First-principles data

We ran r²SCAN+rVV10 on bis(ethylcyclopentadienyl)ruthenium adsorbed on a full inhibitor layer of 1,3-diisopropylimidazol-2-ylidene (bound by IiPr → C9H15N2* + ½ H2; 1.9 per nm²) on bare Ru(0001) (1.57 nm² cell) (remark: not checked against measurements) and found that its molecular adsorption energy (negative if bound) is -0.67 eV.
We ran rev-vdW-DF2//r²SCAN+rVV10 on MoO2Cl2 adsorbed on a full inhibitor layer of butylphosphonic acid (bound by BuPO3H2 + OH* → PC4H10O3* + H2O; 1.4 per nm²), less one molecule per cell, on amorphous WO₃ surface bearing 4.1 OH groups per square nanometer, a model of the native oxide on W metal (1.46 nm² supercell) (remark: not checked against measurements; one patch of a glass that a learned potential made) and found that its molecular adsorption energy (negative if bound) is -0.70 eV.